{"formula": "Bi3SbTe6", "sg": "R-3m", "case": "interstitial Ar, an ordered alloy", "xc": "DD-RSH-CAM", "distance from the Ar atom to its nearest neighbour, Te (charge 0) [Å]": 3.16}